Simulation summary

Formula	System	Functional	Remark	Result
ferroelectric Pca2_1 Hf0.5Zr0.5O2(001) film sandwiched between Ti-terminated TiN(111) electrodes under short-circuit conditions	8 cation planes thick, ordered alloy, rock-salt TiN strained to fit the film, abrupt single-domain model, polarization counted from cubic fluorite, with 1/6 O removed for each outermost cation at its top interface, polarized away from the top interface, at the interface that the polarization points toward	r²SCAN+rVV10	not checked against measurements; the film became distorted at an interface; the film reconstructed here	areal density of contacts from the film's Zr to the electrode's Ti 13.9 per nm²; shortest length of contacts from the film's Zr to the electrode's Ti 2.89 Å; mean length of contacts from the film's Zr to the electrode's Ti 3.37 Å
a shorted capacitor of polar (Pca21) Hf0.5Zr0.5O2 (001) between C-ended TiC(111) electrodes	8 cation planes thick, ordered alloy, rock-salt TiC strained to fit the film, single domain, polarization counted from cubic fluorite, at the interface that the polarization points away from	r²SCAN+rVV10	not checked against measurements; an electrode reconstructed; an interface reacted	areal density of contacts from the film's Zr to the electrode's Ti 8.8 per nm²; shortest length of contacts from the film's Zr to the electrode's Ti 3.21 Å; mean length of contacts from the film's Zr to the electrode's Ti 3.55 Å; areal density of contacts from the film's Hf to the electrode's Ti 8.8 per nm²; shortest length of contacts from the film's Hf to the electrode's Ti 3.38 Å; mean length of contacts from the film's Hf to the electrode's Ti 3.68 Å